First-principles data

| formula | space group | theory | remark | net moment [μB/atom] |
|---|---|---|---|---|
| Ca4MgTe2Se3 | Imm2 | r²SCAN | - | 0.00 |
| CoNi2B3 | Cmcm | r²SCAN | - | 0.00 |
| Si2C3H6 | R-3c | r²SCAN | - | 0.00 |
| alpha-GaO2H | - | vdW-DF3-opt2 | - | 0.00 |
| Pd2Th5O12 | Cmmm | r²SCAN | - | 0.00 |
| Zr2Ag3O6 | P-31m | r²SCAN | - | 0.00 |
| GaNa3P2 | Ibam | r²SCAN | - | 0.00 |
| WTi4ZrO13 | C2/m | r2SCAN+rVV10 | - | 0.00 |
| Au8PdRh6Ru9 | P-62m | r²SCAN | - | 0.00 |
| AuGe7V16O48 | P-1 | r2SCAN+U | the magnetic order is undecided | 0.12 |
| Nb4Sn3PbO12F4 | P1 | r2SCAN+rVV10 | - | 0.00 |
| Al5GaZn4S12 | P1 | r²SCAN | - | 0.00 |